r²SCAN+rVV10//rev-vdW-DF2 gives *MoCl$_{4}$ + *B → *MoCl$_{3}$ + *BCl on Mo(110) (remark: this method puts whole depositions too far uphill) a reaction energy with each species adsorbed separately of 1.12 eV.
r²SCAN+rVV10 predicts that a T-phase (P42/nmc) HfO$_{2}$ (100) film with 6 layers of metal ions and vacuum on both sides (indexed with a = 3.6 Å, b = 3.6 Å, c = 5.2 Å, no adsorbates) (remark: not checked against measurements; the film left that phase as it relaxed, and what it became depends on the search) has an average metal–oxygen bond distance for surface O bonded to 3 cations of 2.14 Å and a Bader partial charge averaged over surface oxygen atoms bridging 3 cations of -1.31 e.
a collision-limit estimate on PBE0-D3(BJ) gives the gas-phase reaction MgCl(NHMe) → MgCl + NHMe (remark: not checked against measurements) a log10 of the upper-bound first-order rate constant (s⁻¹) in the high-pressure limit at 200 °C of -13.6, a log10 of the upper-bound first-order rate constant (s⁻¹) in the high-pressure limit at 300 °C of -8.1 and a log10 of the upper-bound first-order rate constant (s⁻¹) in the high-pressure limit at 400 °C of -4.3.
HISS gives interstitial F in amorphous In-Ga-Zn oxide (In:Ga:Zn = 1:4:1) (at a site where it rests at charge -1 as a fluoride ion, with F bonded to Ga at 1.90 Å, Zn at 2.01 Å, Fermi level at the conduction band minimum, against ½F2) (remark: a learned potential made the glass; not checked against measurements; one site in one model) an energy required to form the defect in charge state -1 of -4.01 eV.
harmonic transition-state theory on rev-vdW-DF2 predicts that the reaction NH$_{3}$* + I* → NH$_{2}$* + HI* on Al-terminated θ-CuAl$_{2}$(001) (remark: this method missed its lab check on barriers; the barrier may be too low, as DFT didn't follow the whole path; a lower minimum lies just before the saddle) has a common logarithm of the rate constant of the forward reaction in s⁻¹ per site, at 200 °C and unit coverages of -3.2, a common logarithm of the rate constant of the forward reaction in s⁻¹ per site, at 300 °C and unit coverages of -0.1 and a common logarithm of the rate constant of the forward reaction in s⁻¹ per site, at 400 °C and unit coverages of 2.1.
ωB97X-D3(BJ) predicts that gaseous InMe(SiH3)⁻ (singlet, anion of: methyl(silyl)indium) has an In–C separation of 2.278 Å, an In–Si separation of 2.731 Å and a C–In–Si angle of 88 degrees.
HISS predicts that a Si dangling bond (backed by three O) with added SH near the interface of SiO2 on the polar faces of 4H-SiC (4.6 Å into the amorphous SiO2 from interface 1, the Si face, (0001), of 4H-SiC against SiO2) (remark: one site in one model; the site was built around H, so may be tight; a lower structure may be missing; not checked against measurements) has a passivation reaction energy (negative if exothermic) exchanging atoms with orthorhombic S8 and H2 molecules (Fermi level at mid-gap of 4H-SiC) of -1.90 eV and a passivation reaction energy (negative if exothermic) from H2S, releasing 1/2 H2 (Fermi level at mid-gap of 4H-SiC) of -1.40 eV.
r²SCAN+rVV10 predicts that zinc blende GaN co-doped with 8.33% Mg and 8.33% Hf on the cation sites (fully relaxed Ga$_{40}$Mg$_{4}$Hf$_{4}$N$_{48}$ supercell, one special quasi-random structure) has a mean Bader charge on Ga atoms of 1.64 e, a mean Bader charge on Hf atoms of 2.31 e, a mean Bader charge on Mg atoms of 1.69 e and a mean Bader charge on N atoms of -1.70 e.